crystal & space group & system & functional & remark & result \\
\hline
rhombohedral ordered In0.5Ga0.5P0.75As0.25 & R3m, No. 160 & +1.5% biaxial strain in the (0001) plane & DFT-PBEsol & - & elastic strain energy 4.221 meV atom⁻¹; average in-plane stress (σ_xx + σ_yy)/2 (tensile > 0) 2.010 GPa \\
monoclinic ordered CuScS1.5Se0.5 & C2, No. 5 & - & GLLB-SC & doubtful & orientationally averaged effective hole mass (harmonic average) 2.963 m_e \\